Computed values

According to r²SCAN, SnAl2Se (I-42d, no. 122) (+1% biaxial strain in the (110) plane) has an ε_zz (z normal to the (110) plane) of -0.556 %.